HSE06 with r2SCAN's spin-orbit shift predicts that the CdBr2/MoSe2 vdW heterojunction has a theoretical energy gap of MoSe2 of 1.79 eV and a theoretical energy gap of CdBr2 of 4.38 eV. r2SCAN+rVV10 with HSE06 band edges predicts that the fcc Pt (100)/monoclinic ZrSe3 (001) interface (remark: this method failed a lab check: a barrier's change between two metals on one substrate) has an n-type SBH of 0.119 eV and a p-type SBH of 0.828 eV. r2SCAN+rVV10 predicts that P63/mmc Ti(0001) on I41/amd Mo2N(100), fit 2 has an interface separation energy of 4.82 J/m², a shortest film–substrate distance of 2.04 angstrom and a ΔΦ (Ti relative to Mo2N) of 0.621 eV. r2SCAN+rVV10 predicts that R-3m GeSb2Te4(0001) on I41/amd TiO2(101) has an interface separation energy of 0.273 J/m², a shortest film–substrate distance of 3.03 angstrom and an interface dipole of -0.547 eV. r2SCAN+rVV10 with HSE06 band edges gives Pm-3m NbIr3(110) on P63/mmc BN(0001) (remark: this method failed a lab check: a barrier's change between two metals on one substrate) an n-type SBH of 2.32 eV and a p-type SBH of 3.20 eV. r2SCAN+rVV10 with HSE06 band edges predicts that Fm-3m SrS(100) on P-3m1 CaMg2N2(0001) has a ΔE_v (SrS relative to CaMg2N2) of -1.51 eV and a ΔE_c (SrS relative to CaMg2N2) of -1.40 eV. r2SCAN+rVV10 gives orthorhombic AlGaN2 (100) [wurtzite (11-20)]/columbite CaNb2O6 (010) an interface separation energy of 2.57 J/m², a shortest film–substrate distance of 1.76 angstrom and an interface dipole of -0.538 eV. a dielectric-dependent hybrid + SOC gives LaGaxSc1−xO3 (x = 0.75)/YScO3, strained to K0.5Ag0.5TaO3 (001) (remark: this method failed a lab check: barrier for electrons) a ΔE_c (YScO3 relative to LaGa0.75Sc0.25O3) of 0.285 eV. r2SCAN+rVV10 with HSE06 band edges predicts that the cubic InP (100)/pyrite-type PtAs2 (100) heterointerface has a ΔE_c (InP relative to PtAs2) of 0.182 eV. r2SCAN+rVV10 with HSE06 band edges gives the tetragonal ZrO2 (001)/cubic AlP (100) heterointerface a ΔE_v (ZrO2 relative to AlP) of -3.26 eV and a ΔE_c (ZrO2 relative to AlP) of 0.170 eV. r2SCAN+rVV10 gives fcc Pt (111)/orthorhombic LaGaO3 (110) (remark: this method failed a lab check: work of separation) an interface separation energy of 1.21 J/m². r2SCAN+rVV10 with HSE06 band edges predicts that the hexagonal WC (11-20)/orthorhombic ScAlN2 (100) [wurtzite (11-20)] interface (remark: this method failed a lab check: a barrier's change between two metals on one substrate) has an n-type SBH of 0.963 eV and a p-type SBH of 3.25 eV. r2SCAN+rVV10 predicts that tetragonal Mo2B (211)/hexagonal LaBr3 (10-11) has a shortest film–substrate distance of 2.64 angstrom and an interface dipole of -0.0688 eV. r2SCAN+rVV10 predicts that cubic RbCl (100)/trigonal SnS2 (0001) has an interface separation energy of 0.214 J/m², a shortest film–substrate distance of 3.55 angstrom and an interface dipole of -0.159 eV. r2SCAN+rVV10 with HSE06 band edges gives the cubic Si (100)/cubic K2Pt (111) heterointerface a ΔE_v (Si relative to K2Pt) of 0.997 eV and a ΔE_c (Si relative to K2Pt) of 0.288 eV. r2SCAN+rVV10 predicts that cubic CdS (110)/rhombohedral KLaTe2 (10-14) has an interface separation energy of 0.457 J/m², a shortest film–substrate distance of 2.77 angstrom and an interface dipole of 1.15 eV. r2SCAN+rVV10 predicts that cubic ZrC (100)/ferroelectric orthorhombic ZrO2 (100) has a shortest film–substrate distance of 2.10 angstrom and an interface dipole of -1.28 eV. r2SCAN+rVV10 predicts that NaTaO3 (001) with a Rh (001) overlayer (remark: this method failed a lab check: a work of adhesion's change between two substrates) has a work of interfacial separation per unit area of 1.44 J/m², an effective work of adhesion min(W_sep, 2γ_metal) of 1.44 J/m² and an equilibrium wetting angle θ_eq of 122 deg. HSE06 + SOC gives InxGa1−xSb (x = 0.4375)/AlSb, strained to In0.5625Al0.4375Sb (001) a ΔE_c (AlSb relative to In0.4375Ga0.5625Sb) of 0.659 eV, a ΔE_v (In0.4375Ga0.5625Sb relative to AlSb) of 0.381 eV, a theoretical energy gap of In0.4375Ga0.5625Sb of 0.0959 eV and a theoretical energy gap of AlSb of 1.14 eV. r2SCAN+rVV10 gives orthorhombic SiS2 (010)/hexagonal MoSe2 (0001) an interface separation energy of 0.206 J/m², a shortest film–substrate distance of 3.66 angstrom and an interface dipole of -0.0973 eV. r2SCAN+rVV10 predicts that YCu2Si2 (I4/mmm) has a r2SCAN+rVV10 work of adhesion to MgO(001) of 0.79 J/m². r2SCAN+rVV10 predicts that rock-salt ErAs (100)/hexagonal Ru (0001) has an interface separation energy of 2.66 J/m², a shortest film–substrate distance of 2.51 angstrom and a ΔΦ (ErAs relative to Ru) of -1.06 eV. r2SCAN+rVV10 predicts that P21/c Sr2B2O5(101) on P-31m BaSb2O6(10-11) has an interface separation energy of 1.21 J/m², a shortest film–substrate distance of 2.03 angstrom and an interface dipole of -2.95 eV. r2SCAN+rVV10 predicts that monoclinic XeF3 (11-1)/cubic BaSnO3 (100) has an interface separation energy of 0.865 J/m², a shortest film–substrate distance of 1.97 angstrom and an interface dipole of 0.812 eV.